DFT results

## triclinic CsAgCoF6 in P-1
r2SCAN+U results
bulk modulus: 28 GPa

## orthorhombic Ni4SnAs3 in Cmcm
r2SCAN meta-GGA results
heat of formation: -0.27 eV atom⁻¹

## orthorhombic CaMgCoSnS4 in Cmc21
r2SCAN meta-GGA results
heat of formation: -1.12 eV atom⁻¹

## tetragonal CaMnFeNbN4 in P-421m
r2SCAN meta-GGA results
heat of formation: -0.85 eV atom⁻¹